First-principles data

formula & case & method & remark & σ_peak (O K-edge absorption, 1st of 3 peaks) [Mb] & O K-edge absorption cross section at the 2nd of 3 peaks [Mb] & absolute height of the 3rd of 3 oxygen K-edge absorption peaks [Mb] \\
\hline
amorphous phase of InGaZnO₄ (270 K/ps quench) & O atom (neighbours Ga at 1.91 Å (which has 4 O), Zn at 1.97 Å (4 O), Zn at 2.05 Å (5 O), In at 2.63 Å (6 O); 1.75 Å from the defect) at an O vacancy (charge +2; the missing O was bonded to 1 In, 1 Ga and 1 Zn; nearest metals Ga at 1.7 Å, Zn at 2.4 Å, In at 2.9 Å, Zn at 3.1 Å and In at 3.6 Å), broadening width 1 eV, energies corrected to reproduce the experimental peak in ZnO & LAK with a full core hole on r2SCAN geometries & not checked against measurements; a learned potential made the glass; the structure isn't a minimum in HSE06 & 0.93 & 0.92 & 0.51 \\